Calculated properties

We ran r²SCAN on MgV2O4 [#63] (spin-unpolarized) and found that its average DOS within approximately ±0.4 eV of the Fermi level is 0.623 states/eV per atom and its energy difference E − EFM (reference initialized as FM) is 478.8 meV per V atom. We ran LDA on ordered Ge2.5Si1.5C3 [#8] (+2% equibiaxial strain in (001), other strain components zero) and found that its average DOS within approximately ±0.4 eV of the Fermi level is 0.088 states/eV per atom. We ran v2-sregTM on Cu2ZnGaTe4 [#40] and found that its average DOS within approximately ±0.4 eV of the Fermi level is 0.336 states/eV per atom. We ran PBEsol on VMo2NbO8 [#10] (biaxial ε∥ = +1%, (100) plane) and found that its average DOS within approximately ±0.4 eV of the Fermi level is 0.588 states/eV per atom, its energy relative to the unstrained structure is 1.786 meV/atom and its ⟨σ∥⟩ (tension positive) is 2.828 GPa. We ran r²SCAN on Zn4Pd6SnPb [C2/m] (on the lattice of Mg4Pd6SnPb) and found that its average DOS within approximately ±0.4 eV of the Fermi level is 0.389 states/eV per atom. When ordered ScHf2.5Zr0.5N4 [#139] (under 2 GPa) is calculated with vdW-DF3-opt2, the average DOS within approximately ±0.4 eV of the Fermi level is 0.286 states/eV per atom. When CrBiTe2 [#166] is calculated with LDA, the average DOS within approximately ±0.4 eV of the Fermi level is 0.424 states/eV per atom and the maximum atom-resolved spin moment is 3.336 μ_B. When Sr2Cu2O5 [#55] (uniaxial [001] strain of -1%) is calculated with PBEsol, the average DOS within approximately ±0.4 eV of the Fermi level is 0.517 states/eV per atom, the energy relative to the unstrained structure is 0.485 meV/atom and the uniaxial tensile stress (negative in compression) is -1.621 GPa. When Hf2ZrV3N6 [#189] is calculated with HSEsol, the average DOS within approximately ±0.4 eV of the Fermi level is 0.385 states/eV per atom. When SrPtPb [#198] (biaxial ε∥ = -1.5%, (001) plane) is calculated with TASK, the average DOS within approximately ±0.4 eV of the Fermi level is 0.412 states/eV per atom. When ZrCo2Si3 [#139] is calculated with PBEsol, the average DOS within approximately ±0.4 eV of the Fermi level is 0.579 states/eV per atom. We ran PBEsol on ordered Ta0.5Nb0.5C [#12] (ordered, space group R-3m) and found that its average DOS within approximately ±0.4 eV of the Fermi level is 0.329 states/eV per atom and its energy difference ΔE with respect to the Cm ordered configuration is 0.064 meV/atom.